Computed values

DFT (r2SCAN) gives K_Pd substitutional defect in amorphous Pd80Si20 (mean over sites) (remark: not checked against measurements; a learned potential made the glass; some hops differ from the host atom's; only 1 site gave a value; sites were chosen for an easy hop of the host's atom) a binding energy to a neighbouring Pd vacancy (positive if they attract) of 0.87 eV. RPBE on r2SCAN geometries predicts that Bi_Pd substitutional defect in amorphous Pd80Si20 (mean over sites) (remark: not checked against measurements; a learned potential made the glass; some hops differ from the host atom's; sites were chosen for an easy hop of the host's atom) has a binding energy to a neighbouring Pd vacancy (positive if they attract) of 0.40 eV.